Compound & Space group & Case & Theory & Result \\
\hline
orthorhombic TiIrO4 & No. 47 & P_{O} (next to 1 Ir and 2 Ti), 1 in 16 & r²SCAN & DOS within ~0.4 eV of EF 0.290 states/eV per atom \\
orthorhombic SrMgO2 & No. 62 & (001) slab, 5.4 Å film & PBEsol & calculated minimum vertical band gap 3.041 eV \\
Na3Cl2I & P-3m1 & Te substituting for I, under +2.4% of biaxial strain in the (0001) plane (on the ordered crystal's own axes), 1 in 4 & HSEsol & calculated largest Eg near the Fermi energy 2.470 eV; calculated energy gap between occupied and unoccupied states 0.000 eV; largest local magnetic moment (spin contribution) 0.454 Bohr magnetons \\
NiClBr & R3m & sheet, 2 layers & PET-OMat-S+D3(BJ) (machine-learned potential) & cleavage energy Ecl 0.29 J/m2 \\